vdW-DF2 run on orthorhombic perovskite lanthanum indate, point defect Ga_In, 1-in-8 replacement finished: computed largest gap near EF = 2.964 eV, computed gap between the highest occupied and lowest unoccupied levels = 2.964 eV
DFT-r2SCAN run on CoNiCuAl(110) slab (space group F-43m), 6.0-Å-thick slab (remark: doubtful) finished: vacuum work function = 4.7 eV